Computed values

Task: estimate the HSE06 result for Cs2CAs2 (#139).
Answer: strong optical absorption onset E_onset at 10 μm⁻¹ 2.314 eV, reflectance R at λ = 589 nm 20.52 %, refractive index at 589 nm 2.656, imaginary part of the refractive index at 589 nm 0.013, refractive index at 193 nm 1.331 and imaginary part of the refractive index at 193 nm 0.935

Task: estimate the mBJ result for zinc-blende MgSe (#216) (-3% biaxial strain in the (001) plane).
Answer: strong optical absorption onset E_onset at 10 μm⁻¹ 5.140 eV, reflectance R at λ = 589 nm 12.23 %, refractive index at 589 nm 2.076, imaginary part of the refractive index at 589 nm 0.000, refractive index at 193 nm 3.032 and imaginary part of the refractive index at 193 nm 1.737
When unstrained MgSe (phase not stated) is measured, the refractive index is 2.48 (at 589 nm).